Simulation summary

Within ωB97X-D3(BJ), the gas-phase reaction Si(CH3)3(OCH3) + Si(NH2)(OSiH3)3 → Si(CH3)3(NHSi(OSiH3)3) + CH3OH (second reactant: a molecular model of an amino group on oxide; surface modeled: silicon oxynitride) is found to have a ΔS_rxn at 298 K and 1 bar of -33.6 J/(mol K) and a zero-point energy difference (products minus reactants) of 0.5 kJ/mol.

Within rev-vdW-DF2 with HSE06 band edges, interstitial Na in HfSiO4 [I41/amd] (with the pure elements as reservoirs) (remark: a lower state may be missing; not checked against measurements) is found to have a midgap formation energy of 1.70 eV and a preferred defect charge q with the electron chemical potential at mid-gap of 1 e.

an O vacancy near the interface of SiO₂ on Si₃N₄ (d = 1.5 Å from interface 1 into a-SiO₂, local coordination 2 × Si, EF = EV (a-Si₃N₄), μ ref. O₂ molecule) was studied in HISS (remark: one site in one model; includes a wider rearrangement of the stack; not checked against measurements), where its ΔEf, charge state 0 equals 5.35 eV.

MoSi₂ thermal ALD (Mo((CH₃)₃CN)2(N(CH₃)₂)2/purge/SiH₃N(CH₃)₂/purge) on tetragonal MoSi₂(112) with Si termination (doses: 10 Pa for 2 s then 100 Pa for 10 s, with 5 s purges) was studied in a mean-field microkinetic model on RPBE//rev-vdW-DF2 (worse than guessing on published processes) (remark: this model missed its lab check; growth from the precursor alone may be false; the model has no sink for the precursor's carbon, so any that stays limits growth; saturation is unsure, as dense layers rebuild the surface; no growth of MoSi2; that may be false, as this functional puts deposition too far uphill), where its net Mo deposition per ALD cycle at 400 °C equals 0.00 atoms/nm² and its net Si deposition per ALD cycle at 400 °C equals 0.00 atoms/nm².